GeSi<sub>3</sub> (space group P3m1, trigonal), -3% biaxial strain in the (0001) plane by DFT-r2SCAN -> electron effective mass 0.25 m_0
Sr<sub>2</sub>ZrHfO<sub>6</sub> (space group P4/mbm, tetragonal) by DFT-PBE -> electron effective mass 0.68 m_0
BaPbTiSnO<sub>6</sub> (space group P4<sub>2</sub>/mmc, tetragonal), -2.4% uniaxial strain along [001], other dimensions held by RPBE -> electron effective mass 0.87 m_0
InScAsCl (space group R3m, rhombohedral), on the lattice of InGaAsCl by rev-vdW-DF2 -> electron effective mass 0.50 m_0